Computed values

* diamond cubic Si (Fd-3m), Au on Si's site next to C on Si's site, charge 0, spin 1/2, about Cs symmetry, nucleus: Au with 1 C at 2.23 Å and 3 Si at 2.47 to 2.52 Å, part of the defect, 2.52 Å from the atom with the most spin: HSE06 hybrid DFT net spin within the atom's Voronoi cell 0.177 electrons, local s-channel spin population (PAW-sphere projection) -0.003 electrons, l = 1 component of the spin population in the atom's PAW sphere 0.068 electrons, d-orbital spin population in the atom's PAW sphere 0.053 electrons